DFT results

compound; space group; method; formation energy [eV per atom]
Li2BaTiO4; I-42m; DFT (PBEsol); -2.74
Ag2Rh3Zn; P4/mmm; PET-OMat-S (machine-learned potential); 0.14